With DFT-PBEsol, we obtain for zirconium solute at the Σ3[1-10](112) symmetrical tilt grain boundary in body-centered cubic molybdenum (1 solute atom per 0.73 nm²) (remark: the same calculation in r2SCAN missed its lab check) a lowest segregation energy, referenced to a substitutional site in bulk Mo (negative values favour segregation) of -0.02 eV.